Computed values

formula  case  method  result
tetragonal Heusler SnRh<sub>2</sub>Fe  (100) face, t<sub>film</sub> = 8.2 Å  DFT-r2SCAN  mean distance to the closest neighbouring atom 2.641 angstrom; extent of the slab's atomic coordinates along the surface normal 6.639 angstrom; shortest nearest-neighbor distance 2.575 angstrom
Sc4Co2Au  (0001) film, about 14 Å thick (on the ordered crystal's own axes), with Zr for the outermost Sc  DFT-PBEsol  mean distance to the closest neighbouring atom 2.668 angstrom; thickness d from the bottommost to the topmost atom 12.72 angstrom; nearest-neighbour separation between a substitutional atom and the host film 2.750 angstrom